formula, symmetry, method, remark, enthalpy of formation [eV atom⁻¹]
Hf2TiO6, P-3m1, vdW-DF2, doubtful: it includes the strain energy of another functional's geometry, -3.49
TaS, P6_3/mmc, DFT (LDA), -, -1.01